First-principles data

HSE06-D3(BJ)//r²SCAN+rVV10 predicts that the reaction O-H* + Ta(NMe2)5 → O-Ta(NMe2)4* + HNMe2 (first ligand exchange) on chlorinated α-Al2O3(0001), with 5.1 terminal Cl and 5.1 bridging OH per nm² (1.37 nm² cell) (remark: not checked against measurements) has an energy of adsorption before reaction, with negative values for bound states of -0.63 eV and a reaction energy from separated reactants to separated products, best site found of 0.26 eV.

harmonic transition-state theory on RPBE//rev-vdW-DF2 gives the reaction Mo(acac)3* + H* → Mo(acac)2* + Hacac* on Mo(110) precovered with 9.1 H per nm² (1.75 nm² cell, Hacac: acetylacetone (enol), acac: acetylacetonate) (remark: the barrier may be too low, as DFT didn't follow the whole path; DFT didn't follow the whole path; may be too fast, as any rise to the separated fragments isn't counted) a log₁₀(k1/s⁻¹), forward step, per site with θ = 1 for each adsorbed reactant, T = 200 °C of -14.6, a log₁₀(k1/s⁻¹), forward step, per site with θ = 1 for each adsorbed reactant, T = 300 °C of -9.7 and a log₁₀(k1/s⁻¹), forward step, per site with θ = 1 for each adsorbed reactant, T = 400 °C of -6.3.

r²SCAN gives a Ga atom (neighbours O at 1.82, 1.85, 1.96 and 1.97 Å; nearest metal Ga at 3.14 Å; 3.32 Å from the defect) at an O vacancy (charge +2; the missing O was bonded to 3 Ga; nearest metals Ga at 1.6 Å, Ga at 2.5 Å, Ga at 2.7 Å, Ga at 3.2 Å and Ga at 3.3 Å) in Ga2O3 in the amorphous phase (remark: not checked against measurements; a learned potential made the glass; without the cell's charged background, about 0.2 eV higher per unit of positive charge; with the core hole its sign may differ) an initial-state Ga 1s core-level binding energy shift relative to the Ga average in the defect-free film of 0.61 eV and a defect-induced initial-state shift in the Ga 1s binding energy of the same atom of 0.70 eV.

r²SCAN+rVV10//rev-vdW-DF2 gives the reaction SiH2Cl2* → SiH2Cl* + Cl* on Si-terminated CoSi2(111) precovered with 3.4 (EtCp) per nm² (1.49 nm² cell) (remark: the same calculation in rev-vdW-DF2 missed its lab check on clean surfaces' barriers; the layer has a lower arrangement that the search missed; the clean surface was searched harder than the layer; only an estimate, as no saddle converged; the clean surface's cell may differ in width) a transition-state energy relative to that on the clean surface, both referenced to the gas phase of 1.10 eV.

r²SCAN predicts that an O atom (bonded to 2 Ga and 1 Zn; 3.74 Å from the defect) at interstitial H (charge -1; as a hydroxyl; nearest metals Ga at 2.2 Å, Zn at 2.5 Å, Ga at 2.5 Å, Ga at 2.7 Å and Ga at 3.1 Å) in non-crystalline Ga-Zn oxide of metal composition Ga:Zn = 5:1 (remark: such values missed their lab check; a learned potential made the glass; metals trap two of the electrons; includes a lasting rearrangement of the glass) has a ¹⁷O quadrupole coupling constant (C_Q) of -4.86 MHz and an electric-field-gradient (EFG) asymmetry η of 0.60.

RPBE//rev-vdW-DF2 predicts that the reaction N2H4* → 2 NH2* on Rh(211) precovered with 1.7 acac per nm² (1.78 nm² cell, acac: acetylacetonate) has an activation barrier relative to the adsorbed reactant of 0.31 eV and a reverse barrier referenced to the products adsorbed separately of 2.38 eV.

r²SCAN gives a Zn atom (neighbours O at 1.94, 1.95 and 1.96 Å; H at 1.78 Å; nearest metal Zn at 3.12 Å; 1.78 Å from the defect) at an O vacancy with two H 4.1 and 4.2 Å away (charge 0; as two H on metals; the missing O was bonded to 4 In; the metals nearest to the vacant site are In at 2.3 Å, In at 2.6 Å, In at 2.6 Å, In at 2.8 Å and Zn at 3.0 Å) in non-crystalline In-Zn oxide of metal composition In:Zn = 1:2 (remark: not checked against measurements; a learned potential made the glass; with the core hole its sign may differ) an initial-state Zn 1s core-level binding energy shift relative to the Zn average in the defect-free film of 0.41 eV and a defect-induced initial-state shift in the Zn 1s binding energy of the same atom of -0.34 eV.

TASK predicts that F at the N site near the GaN(0001) interface with Al2O3 on top (4.7 Å into the GaN from interface 1, the Ga face, (0001), of GaN against Al2O3) (remark: one site in one model; a metastable level in HSE06; the same calculation in HSE06 missed its lab check) has a defect transition level (+2/+1) above EV of GaN of 2.58 eV and a defect transition level (+1/0) above EV of GaN of 2.11 eV.

rev-vdW-DF2//r²SCAN+rVV10 gives HBr on fluorinated hex-La2O3(0001), 15.0 F per nm² (coverage 0.83 per nm², intact) (remark: not checked against measurements; one of several forms of this termination; the surface is metastable, as it has a lower form; at best metastable, as a reacted form is lower in r2SCAN+rVV10) an Ead (negative values indicate attraction to the surface) of -0.32 eV.

r²SCAN predicts that polar orthorhombic (Pca21) ZrO2 with Sc on 12.5% of the cation sites and Mo on 6.25% of the cation sites (stress-free, one quasi-random Zr26Sc4Mo2O64 cell, uniform polarization reversal with the polar and spacer layers swapping roles) (remark: not checked against measurements) has a relative energy of the reversed state (initial state = 0, dopants not redistributed) of -2.3 meV per formula unit and a Ps along c (ΔP/2) of 44.8 μC cm⁻².

BEEF-vdW on rev-vdW-DF2 geometries gives an ordered monolayer of the thiol C10H5F17S (R-SH → RS* + ½ H2, R = 1H,1H,2H,2H-perfluorodecyl) on bare Re(0001) surface (remark: not checked against measurements; a small difference, which magnifies errors) a reaction energy ΔEr per molecule inserted into the monolayer (from 2.54 to 3.05 molecules/nm², negative if downhill) of -3.3 eV and a reaction energy ΔEr per molecule inserted into the monolayer (from 3.05 to 3.81 molecules/nm², negative if downhill) of -2.1 eV.

LAK ΔSCF on r²SCAN geometries predicts that an O atom (neighbours Ga at 1.99 Å (which has 5 O), Zn at 2.00 Å (6 O), Zn at 2.04 Å (4 O), Ga at 2.05 Å (5 O)) in non-crystalline Ga-Zn oxide of metal composition Ga:Zn = 1:1 (defect-free, quenched sample 4) (remark: not checked against measurements; a learned potential made the glass) has an O 1s core-level binding energy shift relative to the O average in the defect-free film of -1.07 eV.

r²SCAN predicts that an extra H atom in amorphous Ru80P20 (in one cell, at the highest saddle of the easiest endless path, with nearby atoms Ru 1.74, Ru 1.76, Ru 1.83, Ru 2.10, Ru 2.21 Å away) (remark: a learned potential made the glass) has a ν_imag of H, frozen host, lowest of three modes of 544 1/cm, a H local vibrational mode (LVM) frequency (middle of three, fixed host) of 1228 1/cm and a hydrogen vibrational wavenumber in the fixed host (highest of three modes) of 1514 1/cm.

HSE gives interstitial H near the interface of amorphous Al2O3 on bixbyite In2O3(001) (2.6 Å into the bixbyite In2O3 from interface 2, bonded to 1 O at charge +1, bonded to 1 In at charge -1) (remark: one site in one model; a metastable level; this method missed its lab check; includes rebonding) a vertical level above valence band of bixbyite In2O3 (charge 0 to -1) of 3.42 eV, a Franck-Condon relaxation energy in charge state -1 after the vertical transition from 0 of 1.24 eV, a vertical level above valence band of bixbyite In2O3 (charge -1 to 0) of 1.00 eV, a Franck-Condon relaxation energy in charge state 0 after the vertical transition from -1 of 1.18 eV and a ΔQ (0/-1) of 7.2 amu^½ Å.

binary-encounter-Bethe (BEB) theory on Hartree-Fock orbitals with an ωB97M-V threshold predicts that gaseous SnMe3(vinyl) (name: trimethyl(vinyl)tin) (remark: this method missed its lab check) has a peak total electron-impact ionisation cross-section of 17.7 Å².

r²SCAN predicts that a free-standing 0.69 nm thick (010) film of PdSi (palladium monosilicide) in Pnma (4 atomic layers) has an optimized spacing between layers 1 and 2, counted from the top surface of 1.546 angstrom, an optimized spacing between layers 2 and 3, counted from the top surface of 1.733 angstrom and an optimized spacing between layers 3 and 4, counted from the top surface of 1.546 angstrom.

a collision-limit estimate on CCSD(T)//PBE0-D3(BJ) predicts that the gas-phase reaction [Zr(SiH3)4]2 → 2 Zr(SiH3)4 (remark: not checked against measurements; a species has a lower, rearranged form) has a common logarithm of an upper bound on the high-pressure-limit rate constant in s⁻¹ at 200 °C of -24.6, a common logarithm of an upper bound on the high-pressure-limit rate constant in s⁻¹ at 300 °C of -16.1 and a common logarithm of an upper bound on the high-pressure-limit rate constant in s⁻¹ at 400 °C of -10.2.

HSE gives the sulfur-vacancy pair (S_C–Va_C) in 4H-silicon carbide (4H polytype, charge +1, spin 1/2, on the hexagonal site of C and the quasi-cubic site of C, about Cs symmetry, nucleus: Si with 2 C at 2.01 Å, 1 Si at 2.33 Å and 1 S at 2.44 Å, 2.66 Å from the atom with the most spin) (remark: the isotropic part lacks core polarization) a ²⁹Si A-tensor principal component of least magnitude of 48.1 MHz, an intermediate-magnitude principal value of the ²⁹Si hyperfine tensor of 67.2 MHz and a ²⁹Si A-tensor eigenvalue of greatest magnitude of 74.5 MHz.

r²SCAN+rVV10 gives a neutral Y atom on Al's site in clean AlN(10-10) (1.23 nm² cell) a Bader charge of the Y atom in the top atomic layer of 2.00 e, a net Bader charge on the Y atom in the second atomic layer of 1.97 e, a Bader charge of the Y atom in the fourth atomic layer of 1.97 e and a net atomic charge of Y from Bader analysis, sixth layer of 1.96 e.

rev-vdW-DF2 gives the reaction Al(C2H5)Br* → Al(C2H5)* + Br* on Al-terminated D023-ZrAl3(110) a d(Al–Br) at the transition state for the bond being cleaved of 3.08 angstrom, an imaginary frequency of the transition state (magnitude, rigid slab) of 45 1/cm, a net Bader charge of the adsorbate at the transition state of -0.72 e and a zero-point vibrational energy correction to the forward reaction barrier of 0.00 eV.

HSE gives a platinum-on-aluminum substitution in wurtzite aluminum nitride (charge 0, spin 3/2, about C3v symmetry, nucleus: Pt with 4 N at 2.09 to 2.10 Å, part of the defect and with the most spin) a ∫(ρ↑ − ρ↓) dV over the atom's Voronoi cell of 1.521 electrons, a site-projected net spin of s character (PAW sphere) of -0.004 electrons, a Np↑ − Np↓ in the atom's PAW sphere of 0.053 electrons and a d-projected spin magnetization within the atom's PAW sphere of 1.248 electrons.

DLPNO-CCSD(T)/CBS//B3LYP-D4 plus ωB97M-V/SMD solvation gives the wet-etch reaction in which aqueous F⁻ breaks the Si-Si bond of silicon modeled as a SiF3-SiH2F cluster (3 further explicit waters, etchant at 1 mol/L, associative path) (remark: this method missed its lab check; the change with temperature is unreliable; rough, as its top isn't a saddle) a log10 of the pseudo-first-order Eyring rate constant per bond in s⁻¹ at 80 °C and 1 mol/L etchant of 0.5.

LC-ωPBE-D3(BJ)/SMD//B3LYP-D4 gives the aqueous cleavage of the Si-Ge bond of SiH2-Ge on an edge of a ten-atom cage cut from silicon and capped with H, as on a (100) face, with Si elsewhere (a cluster model of SiGe) by F⁻ (3 further explicit waters, etchant at 1 mol/L, associative path) (remark: this method missed its lab check) a ΔG(separated reactants → reactant complex) at 25 °C of 30.7 kJ mol⁻¹, a G_rel of the 1st TS (forming Si–F bond, 25 °C, zero at separated reactants) of 62.1 kJ mol⁻¹, a free energy of intermediate 1 (adduct) at 25 °C with respect to the separated reactants of 54.6 kJ mol⁻¹, a relative Gibbs energy ΔG of INT2 (bond cleaved, incoming group bound to the central atom, 25 °C, separated reactants as zero) of 73.9 kJ mol⁻¹, a third transition-state free energy at 25 °C for silicon–oxygen bond formation with hydrogen transfer, referenced to infinitely separated reactants of 107.7 kJ mol⁻¹ and a relative Gibbs energy of the post-reaction complex (25 °C, separated reactants as zero) of 16.0 kJ mol⁻¹.

PBE0-D3(BJ) on r²SCAN+rVV10 geometries gives the reaction Si-O + NH3 → Si-NH2 + H-O of one molecule with one Si-O bond in amorphous SiOₓ with x = 1.5 (modelled as Si44O66) (lowest found in a search over such bonds) (remark: the same calculation in r2SCAN+rVV10 missed its lab check on reaction energies; the glass is a bond-switching model) an overall reaction energy from the free gas molecule and guest-free glass to the product (negative if downhill) of 0.02 eV.